DFT results

Formula & Theory & Remark & Result \\
\hline
the reaction Ni(cyclo[C(CHCH3)CHCHCHCH])* → Ni* + cyclo[C(CHCH3)CHCHCHCH]* on Ni-terminated δ-Ni2Si(100) (axes b < a < c) & rev-vdW-DF2 & - & Ni-C distance in the transition state (breaking bond) 2.69 Å; magnitude of the transition state's imaginary frequency (rigid slab) 49 cm-1; net Bader charge on the adsorbate in the transition state -0.35 e; zero-point correction to the forward barrier -0.03 eV \\
reaction Ni(Cp)* + H* → Ni* + CpH* on Al/Ni-terminated NiAl(110) & rev-vdW-DF2 & the saddle is only one stage's, and another may be higher; DFT didn't follow the whole path & Ni-C distance in the transition state (breaking bond) 2.48 Å; C-H distance in the transition state (forming bond) 1.11 Å; magnitude of the transition state's imaginary frequency (rigid slab) 103 cm-1; net Bader charge on the adsorbate in the transition state -1.09 e; zero-point correction to the forward barrier 0.03 eV \\